Calculated properties

We ran r2SCAN on ordered Hf0.5Zr0.5O2 [No. 109] and found that its average on-site harmonic force constant for hafnium is 333 N/m, its average on-site harmonic force constant for zirconium is 327 N/m and its average on-site harmonic force constant for oxygen is 224 N/m.
When Ge2Ir2Tb [No. 129] is calculated with r2SCAN, the average on-site harmonic force constant for terbium is 70 N/m, the average on-site harmonic force constant for iridium is 210 N/m and the average on-site harmonic force constant for germanium is 191 N/m.
We ran r2SCAN on SnTa2O6 [C2/c] and found that its average on-site harmonic force constant for tin is 139 N/m, its average on-site harmonic force constant for tantalum is 508 N/m and its average on-site harmonic force constant for oxygen is 222 N/m.
We ran r2SCAN on cotunnite HfO2 [Pnma] and found that its average on-site harmonic force constant for hafnium is 361 N/m and its average on-site harmonic force constant for oxygen is 241 N/m.